First-principles data

## NaN3(11-20)/WS2(0001) interface
r²SCAN+rVV10 with HSE06 band edges results
band offset VBM(NaN3) − VBM(WS2): -0.266 eV
band offset CBM(NaN3) − CBM(WS2): 3.47 eV

## KF(100)/Ba2OTe(001) interface
r²SCAN+rVV10 with HSE06 band edges results
band offset VBM(KF) − VBM(Ba2OTe): -4.29 eV
band offset CBM(KF) − CBM(Ba2OTe): 1.70 eV

## Fm-3m CaS(100) on P63/mmc CuScO2(11-20)
r²SCAN+rVV10 results
ideal work of separation: 1.12 J/m^2
shortest distance across the interface: 2.50 angstrom
interface dipole potential step ΔV: 0.637 eV

## Pm-3m CsBr(110) on Pm-3m CsAu(110)
r²SCAN+rVV10 results
ideal work of separation: 0.527 J/m^2
shortest distance across the interface: 3.68 angstrom
interface dipole potential step ΔV: 0.251 eV

## ZnSe0.75Te0.25/Zn0.625Mg0.375Se heterostructure on a (001) Zn0.625Mg0.375Se substrate
HSE06 + spin-orbit coupling results
band offset CBM(Zn0.625Mg0.375Se) − CBM(ZnSe0.75Te0.25): 0.0231 eV
band offset VBM(ZnSe0.75Te0.25) − VBM(Zn0.625Mg0.375Se): 0.702 eV
calculated band gap E_g of ZnSe0.75Te0.25: 1.95 eV
calculated band gap E_g of Zn0.625Mg0.375Se: 2.67 eV

## BaGe (space group Cmcm, no. 63)
r²SCAN results
magnetization M: 0.00 μ_B/atom

## SnO2(100)/Cu2CdSiS4(110) interface
r²SCAN+rVV10 with HSE06 band edges results
band offset VBM(SnO2) − VBM(Cu2CdSiS4): -2.84 eV
band offset CBM(SnO2) − CBM(Cu2CdSiS4): -2.34 eV

## PdP2O6(210) with a KZnF3(100) overlayer
r²SCAN+rVV10 results
ideal work of separation: 0.789 J/m^2
shortest distance across the interface: 1.89 angstrom
interface dipole potential step ΔV: -1.84 eV

## AlN(11-20) with a LaZn(110) overlayer
r²SCAN+rVV10 results
shortest distance across the interface: 2.18 angstrom
interface dipole potential step ΔV: -0.787 eV

## Pt3Os on amorphous Al2O3
r²SCAN with HSE06 band edges results
remark: a learned potential made the glass; doubtful
p-type barrier height: 3.19 eV

## Cd on ZnS(001)
r²SCAN results
areal energy density of the interface: 0.196 J/m^2

## ZrNBr on CdPSe3
r²SCAN+rVV10 with HSE06 band edges results
band offset CBM(ZrNBr) − CBM(CdPSe3): -0.562 eV

## KBrO3(11-20) with an Ag2ZnSnS4(103) overlayer
r²SCAN+rVV10 results
ideal work of separation: 0.339 J/m^2
shortest distance across the interface: 2.15 angstrom
interface dipole potential step ΔV: 1.41 eV

## Fm-3m CdF2(110) on I-42d CuBSe2(103), fit 3
r²SCAN+rVV10 with HSE06 band edges results
band offset VBM(CdF2) − VBM(CuBSe2): -3.92 eV
band offset CBM(CdF2) − CBM(CuBSe2): -1.04 eV

## P-3m1 AgScSe2(10-10) on P63/mmc GaSe(0001)
r²SCAN+rVV10 results
ideal work of separation: 0.241 J/m^2
shortest distance across the interface: 3.73 angstrom
interface dipole potential step ΔV: 0.0440 eV

## MgO(100) with a HoHg(100) overlayer
r²SCAN+rVV10 results
shortest distance across the interface: 2.37 angstrom
interface dipole potential step ΔV: 2.12 eV